Compound & System & Theory & Result \\
\hline
initially clean asymmetric-dimer Si(100)-p(2×2) with HBr added to a coverage of 6.8 × 10¹⁴ cm⁻² & recoil ejection of H from the surface, individual trajectory of hydrogen recoiling perpendicularly outward from 1.61 Å below the slab's highest atom, initial kinetic energy 4.032 eV, 1 H–Si bond to the surface, 0 K, 1.18 nm² cell & r²SCAN molecular dynamics & elevation of H relative to its starting height at an elapsed time of 1.96 fs 0.54 Å; elevation of H relative to its starting height at an elapsed time of 4.07 fs 1.07 Å; elevation of H relative to its starting height at an elapsed time of 6.18 fs 1.51 Å; elevation of H relative to its starting height at an elapsed time of 9.93 fs 2.02 Å; elevation of H relative to its starting height at an elapsed time of 16.17 fs 2.52 Å; elevation of H relative to its starting height at an elapsed time of 24.35 fs 3.06 Å \\
initially bare Mo(110), then modified (added H: 21.5 per nm²) & recoil ejection of H from the surface, kick along the outward normal to the H atom, which has 2 H-Mo bonds to the surface and is outermost, 0.84 nm² cell at 0 K, one trajectory after a recoil of 2.728 eV & r²SCAN molecular dynamics & elevation of H relative to its starting height at an elapsed time of 2.45 fs 0.53 Å; elevation of H relative to its starting height at an elapsed time of 5.54 fs 1.06 Å; elevation of H relative to its starting height at an elapsed time of 10.3 fs 1.57 Å; elevation of H relative to its starting height at an elapsed time of 17.54 fs 2.08 Å; elevation of H relative to its starting height at an elapsed time of 25.28 fs 2.50 Å \\